First-principles data

When Ca2SeS (P4/mmm) is calculated with r2SCAN, the bulk modulus is 56 GPa.

When orthorhombic K3InP2 (No. 72) is calculated with r²SCAN+rVV10, the bulk modulus is 21 GPa.

When orthorhombic Ba3ZnIn4 (No. 59) is calculated with r2SCAN, the bulk modulus is 29 GPa.

When orthorhombic Mn2Co3Si (No. 65) is calculated with r2SCAN, the bulk modulus is 210 GPa.